Simulation summary

Calculations on CaZnGe in P6$_3$/mmc with optB86b-vdW yield a formation energy of -0.58 eV/atom.

Calculations on LaNi2Sb2 in I4/mmm with SevenNet-0 (machine-learned potential) yield a formation energy of -0.67 eV/atom.

With MACE-MPA-0 (machine-learned potential), we obtain for TiRhPtZn in I$\bar{4}$m2 a formation energy of -0.76 eV/atom.

With PET-OMat-S (machine-learned potential), we obtain for BaSrCaLaTe$_4$ in P2/m a formation energy of -1.67 eV/atom.

With HSE06, we obtain for Ta2MoO6 in P-31m a formation energy of -2.39 eV/atom.

Calculations on La4Au3Ge in Pmm2 with mBEEF yield a formation energy of -0.93 eV/atom.

Calculations on KSbSeTe in R3m with PET-MAD-S 1.6 (machine-learned potential) yield a formation energy of -0.70 eV/atom.

Calculations on Cd$_3$SnS$_2$Se$_2$ in Pmm2 with MS2 (remark: doubtful: it includes the strain energy of another functional's geometry) yield a formation energy of -0.47 eV/atom.

Calculations on SiZrGe2O8 in P-42m with r²SCAN yield a formation energy of -2.43 eV/atom.

With PBEsol, we obtain for a two-dimensional crystal of SnInScTe$_4$ a formation energy of -0.55 eV/atom.

With MS2, we obtain for TaO$_2$ in Fm$\bar{3}$m (remark: doubtful: it includes the strain energy of another functional's geometry) a formation energy of -2.29 eV/atom.

Calculations on Pb$_4$MgSeTe$_4$ in I4/mmm with vdW-DF-cx (remark: doubtful: it includes the strain energy of another functional's geometry) yield a formation energy of -0.47 eV/atom.

With PBEsol, we obtain for Mo$_4$C$_3$ in R$\bar{3}$m a formation energy of -0.03 eV/atom.

Calculations on Mg$_2$HgZnS$_4$ in Cm with MACE-MPA-0 (machine-learned potential) yield a formation energy of -0.94 eV/atom.

With HSE06, we obtain for Ba2Bi2O7 in C2/m a formation energy of -1.55 eV/atom.

Calculations on Cu$_2$CdTiSe$_2$Te$_2$ in Fmm2 with PET-MAD-S 1.6 (machine-learned potential) yield a formation energy of -0.55 eV/atom.